Computed values

crystal; space group; system; theory; remark; result
V3Fe4Al; Pmmm; -; r2SCAN; -; bulk modulus B 94 GPa
Sr3InRhO6; R-3c; Fe on Rh's site; r2SCAN with HSE06 band edges; -; photoluminescence linewidth at room temperature for recombination of a valence-band hole with the defect in charge state -1 0.56 eV
ScMgNi10; Pmmm, No. 47; -; r2SCAN + spin-orbit coupling; -; "magnetocrystalline anisotropy K 0.62 MJ/m³; E_MAE 0.058 meV per magnetic atom; μ₀H_K 4.5 T; hardness parameter κ 2.55; theoretical (BH)_max 24 kJ/m³"
Mg6NiCoO8; P4/mmm, No. 123; -; r2SCAN; -; "spin wave (SW) bandwidth WSW 120 meV; fastest spin-wave speed 25 km/s; slowest magnon speed 0.91 km/s"
Pb5Zr4TiO15; Cm; Nb on Zr's site, site 2a at 0.45 0 0.32, in the growth that favours it most; r2SCAN with HSE06 band edges; further charges may be stable; formation energy E_f of the defect with charge +1 for a Fermi level at the top of the valence band -2.55 eV
ZnGaON; Pca21, No. 29; C_O center; r2SCAN with HSE06 band edges; -; (−1/−2) thermodynamic transition level below the conduction band edge 0.10 eV
1L-indium monoselenide/1L-Bi2Te2S; -; -; HSE06 with a spin-orbit shift; -; "calculated band gap Eg of the bottom layer 0.576 eV; calculated band gap Eg of the top layer 2.388 eV"
Y3NiTe; C2/m, No. 12; -; r2SCAN+rVV10; -; "main component Vzz of the EFG tensor at Ni -7.39 ×10²¹ V/m²; Ni-site field-gradient asymmetry parameter 0.27; magnitude of CQ(Ni) 28.9 MHz; max. NQR freq. (Ni) 14.7 MHz; main component Vzz of the EFG tensor at Te -5.33 ×10²¹ V/m²; Te-site field-gradient asymmetry parameter 0.95"
CaYAg; I4mm, No. 107; -; r2SCAN; -; "shortest Y–Ag bond length 3.05 angstrom; shortest Ca–Ag bond length 3.24 angstrom"
Mn3Nb(PO4)6; R3; -; HSE06; -; "largest unsigned sphere-projected magnetic moment among manganese sites 2.79 μB; largest unsigned sphere-projected magnetic moment among oxygen sites 0.18 μB"
CdGa4As4Se; R3m, No. 160; -; r2SCAN; -; effective mass of the hole polaron 0.48 mₑ
Ca2NbO4; Pbam, No. 55; -; HSE06; -; "calculated minimum direct band gap 1.89 eV; calculated band gap with SOC 1.87 eV"
CuInMo2O8; C2/c, No. 15; -; GW (G₀W₀@r2SCAN); -; calculated bandgap 0.7 eV
TcOCl2; C2/m, No. 12; -; r2SCAN; -; asymptotic Curie temperature 6.6 K
Rb2KAuO2; Pnnm, No. 58; Au-197 Moessbauer spectrometry; r2SCAN+rVV10; -; "Au Mössbauer ΔEQ -6.01 mm/s; main component Vzz of the EFG tensor at Au -56.6 ×10²¹ V/m²; Au-site field-gradient asymmetry parameter 0.10"
Rb2Hg2PdBr8; C2/m, No. 12; p-type conduction; HSE06 + spin-orbit coupling; -; "Seebeck coefficient at room temperature and a carrier concentration of 1e+18 cm⁻³ 676 μV/K; Seebeck coefficient at room temperature and a carrier concentration of 1e+19 cm⁻³ 477 μV/K; Seebeck coefficient at room temperature and a carrier concentration of 1e+20 cm⁻³ 279 μV/K; Seebeck coefficient at room temperature and a carrier concentration of 1e+21 cm⁻³ 79 μV/K"